| Formula | System | Theory | Remark | Minimum Br-La distance between adsorbate Br and surface La [Å] | d_min(H···F) for Br-H···F hydrogen bonds donated by the adsorbate [Å] | Largest Δd(Br-H) on adsorption [Å] |
|---|---|---|---|---|---|---|
| HBr adsorbed on fluorinated hexagonal La2O3(0001), with 15.0 F per nm² | coverage 0.83 per nm², intact | r2SCAN+rVV10 | one of several forms of this termination; the surface is metastable, as it has a lower form; at best metastable, as a reacted form is lower in r2SCAN+rVV10 | 3.34 | 1.93 | 0.018 |